Calculated properties

crystal	case	functional	e²qQ/h for ⁶⁹Ga [MHz]	quadrupolar asymmetry parameter ηQ	net spin within the atom's Voronoi cell [electrons]	s-orbital spin population in the atom's PAW sphere [electrons]	Np↑ − Np↓ in the atom's PAW sphere [electrons]	d-projected spin magnetization within the atom's PAW sphere [electrons]
alpha-GaN	Cd substituting for Ga neighboring Zn substituting for Ga, charge 0, spin 1, about C1 symmetry, nucleus: Ga with 4 N at 1.90 to 1.95 Å, 3.36 Å from the atom with the most spin	HSE	17.3	0.86	-0.006	-0.005	-0.007	0.008